Calculations on the reaction Al(CH3CH(CH2)CH3)2(N(CH3)2)* → Al(CH3CH(CH2)CH3)2* + N(CH3)2* on Al-terminated D023-ZrAl3(110) with harmonic transition-state theory on optB88-vdW//rev-vdW-DF2 (remark: the same calculation in rev-vdW-DF2 missed its lab check on barriers) yield a log10 kf(200 °C) in s⁻¹ of 7.0, a log10 kf(300 °C) in s⁻¹ of 8.1, a log10 kf(400 °C) in s⁻¹ of 8.8, a log10(k_rev/s⁻¹) at 300 °C, per site at unit coverages of 5.3 and a log10 of the reactive uptake coefficient per gas-surface collision at T = 300 °C of 0.0.